amorphous In2O3, In atom (with a share of the trapped electrons; neighbours O at 2.09, 2.27, 2.30 and 2.61 Å; nearest metal In at 2.80 Å; 1.85 Å from the defect) at an O vacancy (charge 0; the missing O was bonded to 3 In; nearest metals In at 1.9 Å, In at 2.0 Å, In at 2.3 Å, In at 2.5 Å and In at 3.4 Å) by HSE06 ΔSCF on r2SCAN geometries (remark: not checked against measurements; a learned potential made the glass; it may ionize in a larger cell; includes a lasting rearrangement of the glass) -> In 3d core-level binding energy shift relative to the In average in the defect-free film -0.13 eV
adsorbate-free Ni(111) surface, ordered monolayer of the alkyne C14H26 (R-C≡CH → RCC* + ½ H2, R = dodecyl), coverage 5.5 molecules nm⁻², 2 per surface cell by rev-vdW-DF2 (remark: this kind of calculation missed its lab check; such changes were mostly too negative) -> work function change upon coating -1.53 eV
amorphous InGaZnO_x (In/Ga/Zn molar ratio 2/3/1), O atom (bonded to 1 In and 2 Ga; to 2 In and 2 Ga without the defect; 2.20 Å from the defect) at interstitial H (charge -1; as a hydroxyl; nearest metals Ga at 2.3 Å, In at 2.7 Å, In at 2.8 Å, In at 3.1 Å and Ga at 3.2 Å) by DFT-r2SCAN (remark: such values missed their lab check; a learned potential made the glass; it may ionize in a larger cell; metals trap two of the electrons, and in HSE06 such forms are almost never as stable as charge +1; the sign means little, as η is near 1) -> C_Q (e²qQ/h) of ¹⁷O 3.56 MHz, quadrupole asymmetry parameter η 0.96
amorphous InGaZnO_x (In/Ga/Zn molar ratio 3/1/1), O atom (bonded to 1 In, 2 Ga and 1 Zn at 1.92 to 2.20 Å), defect-free, melt-quenched sample 7 by HSE06 on r2SCAN geometries (remark: such values missed their lab check; a learned potential made the glass) -> C_Q (e²qQ/h) of ¹⁷O 3.63 MHz
amorphous Al2O3/amorphous SiO2 heterostructure, O atom (bonded to 3 Al at 1.78 to 1.88 Å; 2.6 Å from the defect's centre; 5.4 Å into the amorphous Al2O3 from the interface) at an O vacancy (charge -2; 5.2 Å into the amorphous Al2O3 from the interface) in a stack by PBEsol ΔSCF on HSE06 geometries (remark: atoms' shifts narrowly missed their lab check; one small model of the interface) -> O 1s BE shift vs. the same atom without the defect -0.90 eV, O 1s core-level shift in the initial-state approximation, with respect to the same atom in the absence of the defect -0.54 eV, final-state relaxation contribution to the O 1s BE shift vs. the same atom with no defect -0.36 eV
Mg-doped rocksalt AlN with 18.8% cation substitution and charge-compensating vacancies on 6.25% of the nitrogen sites, cell and ions relaxed to zero stress, single Al39Mg9N45 SQS cell by r2SCAN+rVV10 (remark: this method missed its lab check) -> total energy relative to the wurtzite structure 134.6 meV per formula unit
baddeleyite-type hafnium oxide, V(O)–Sc(Hf), 4-fold Hf-coordinated O site, mean distance 2.20 Å, total magnetic moment 0 μB for q = -1 and 1 μB for q = -2 by DD-r2SCAN (remark: the pair isn't bound at some charges) -> trap level Et − Ev (−/2−) 6.07 eV, trap depth Ec − Et (−/2−) 0.51 eV
elementary step H2O* → OH* + H* on Mo(321) precovered with 2.4 cyclopentadienyl groups per nm², cell cross-section 1.67 nm^2 by rev-vdW-DF2 (remark: this method missed its lab check on clean surfaces' barriers; the layer has a lower arrangement that the search missed; the clean surface's cell may differ in width) -> TS energy shift, covered minus clean surface, gas-referenced 0.26 eV
SiH3N(C(CH3)(NCH3))(CH3) adsorbed on a cobalt/silicon-terminated CoSi2(110) slab by optB88-vdW//rev-vdW-DF2 (remark: the same calculation in rev-vdW-DF2 missed its lab check on binding energies; some starts fell apart, so it may be short-lived) -> harmonic Gibbs free energy of adsorption at 10 Pa and 200 °C 0.49 eV, harmonic Gibbs free energy of adsorption at 10 Pa and 300 °C 0.81 eV, harmonic Gibbs free energy of adsorption at 10 Pa and 400 °C 1.12 eV
monoclinic (P21/c) ZrO2 with Al on 6.25% of the cation sites and Cl on 3.12% of the anion sites, stress-free, one quasi-random Zr30Al2O62Cl2 cell by r2SCAN+rVV10 (remark: not checked against measurements) -> computed electronic band gap (counting any defect levels) 4.27 eV
amorphous indium-gallium oxide (1:2 In:Ga), O atom (bonded to 1 In and 2 Ga; 2.77 Å from the defect) at an O vacancy holding one H (charge +1; as H on metal; the missing O was bonded to 1 In and 2 Ga; nearest metals Ga at 1.7 Å, In at 2.2 Å, Ga at 2.4 Å, In at 3.2 Å and Ga at 3.6 Å) by LAK on r2SCAN geometries (remark: such values missed their lab check; a learned potential made the glass) -> C_Q (e²qQ/h) of ¹⁷O 5.06 MHz
NH2 adsorbed on Ir(111) precovered with 1.9 CH2CHCH2 per nm², 1.03 nm² cell by r2SCAN+rVV10//rev-vdW-DF2 (remark: the same calculation in rev-vdW-DF2 missed its lab check on clean surfaces) -> energy of formation from NH3(g) and H2(g) -0.38 eV, change in adsorbate binding energy from the clean surface (positive = weakened, negative = strengthened) 0.22 eV
reaction of HF2⁻ with the SiGe oxide model cluster Ge(OH)3-OSiH3 in water that breaks the Ge–O bond, 1 M etchant, 2 more waters treated explicitly, associative channel by B3LYP-D4/C-PCM (remark: this method missed its lab check) -> Gibbs energy change at 25 °C on going from the structure at the foot of the ωB97M-V barrier to the one at its top 39.2 kJ mol⁻¹
Ta2N (space group P-31m), Zr migration by the vacancy mechanism, on Ta's site, paired with a vacancy of Ta by optB86b-vdW on r2SCAN geometries (remark: not checked against measurements) -> solute–vacancy binding energy (positive = attractive) 0.04 eV
first transition state in the aqueous cleavage of the Ge-Si bond of GeH(SiH3)2-SiH3 (a cluster model of SiGe) by F⁻ with NH4⁺, 3 further explicit waters, etchant at 1 mol/L, its parts already together, direct path with no adduct; at this point: Ge-F forms, Ge-O forms and Ge-Si breaks by B3LYP-D4/C-PCM -> germanium–silicon separation along the bond to the leaving group 4.019 angstrom, imaginary frequency (absolute value) 75 cm^-1
ordered Hf0.5Zr0.5O2 (space group Pc), S(O), polar orthorhombic phase, Hf and Zr in alternate (001) planes, charge +3, spin 1/2, on the O site with 2 Hf and 1 Zr at a mean 2.11 Å, about C1 symmetry, nucleus: Hf with 7 O at 2.06 to 2.35 Å and 1 S at 2.97 Å, 2.97 Å from the atom with the most spin by DFT-HSE06 (remark: this charge is never the stable one; the isotropic part lacks core polarization) -> smallest-magnitude principal value of the ¹⁷⁷Hf hyperfine tensor 7.16 MHz, ¹⁷⁷Hf A-tensor eigenvalue of intermediate magnitude 7.77 MHz, ¹⁷⁷Hf principal hyperfine coupling constant (largest in magnitude) 11.1 MHz